Computed values

Q: What does GGA-PBEsol give for a thin film exposing the (100) face of BaPdGe3 (~9 Å thick, outermost Pd replaced by Pt)?
A: The workfunction is 3.84 eV.